Computed values

formula	symmetry	functional	E_form [eV atom⁻¹]
Ba₆Ir₂Ag	P-31m	DFT (r2SCAN)	-0.21
NaIn₂AlF₆	Fm-3m	DFT (r2SCAN)	-2.87
Ba₂Zn₃	Cmce	DFT (r2SCAN)	-0.15
Rb₂YCu₃F₁₂	C2	DFT (r2SCAN)	-2.66
V₂Ni₉Pd	P4/mmm	DFT (r2SCAN)	-0.12
Ti2Nb3Mo4	P-3m1	DFT (r2SCAN)	-0.10
Rb₄PuF₁₀	P4/m	DFT (r2SCAN)	-3.04
NpAm₆O₁₂	R-3	DFT (r2SCAN)	-3.31
NiTeS	Pmn2₁	DFT (r2SCAN)	-0.23
ZnIn2Se2S2	C2	r²SCAN+rVV10	-0.77
CoFeF₄	P2₁/c	r²SCAN+U	-2.45
Tl₂ThAs₂O₆	C2/m	r²SCAN+rVV10	-1.94
ZrCuGe	P4/nmm	DFT (r2SCAN)	-0.64
BaCaAu	Pbca	DFT (r2SCAN)	-0.60
Pb2ZnTeO6	C2/m	DFT (r2SCAN)	-1.30
La4Cu2ZnMoO12	C2/m	DFT (r2SCAN)	-2.65